Computed values

MgCd7SSe7 (P3m1) / HSE06 / calculated band gap: 1.7 eV
monoclinic CoAsO4 (C2/m), pressurized to 2 GPa / HSE06+D3(BJ) (remark: without LO-TO splitting) / highest zone-center phonon frequency: 739 cm⁻¹
rhombohedral Sc3GaAlN5 (R3m), ε_[0001] = +3%, uniaxial / PBEsol / energy relative to the unstrained cell: 9.410 meV/atom / uniaxial stress, positive in tension: 7.900 GPa
orthorhombic TiGaSi (Cmcm), (001) biaxial strain, ε = -1.2% / SevenNet-0 (machine-learned potential) / energy relative to the unstrained cell: 1.622 meV/atom / mean in-plane stress, positive in tension: -1.464 GPa
triclinic TlGaCl3F3 (P1) / TM / energy of mixing from TlGaF6 and TlGaCl6 in the R-3 structure: 30.88 meV/atom
RbCrS2 (R3m), -2% biaxial strain in the (10-10) plane / PBEsol+DMFT / largest lasting moment of a d shell in the paramagnet: 3.140 μB / largest instantaneous moment of a d shell: 3.340 μB
Bi2H2ClI3 (P3m1) / r²SCAN+D3(BJ) / volume: 26 Å³ per atom
rhombohedral Mg3ZnS4 (R-3m) / HSE06 / calculated smallest direct gap: 3.203 eV